DFT results

ZnSc4P4S (R3m, No. 160) by r²SCAN+SOC -> computed Eg 1.60 eV
Ti2GeO6 (P-31m) by hybrid DFT (HSE06) -> volume per atom 9.7 Å³ per atom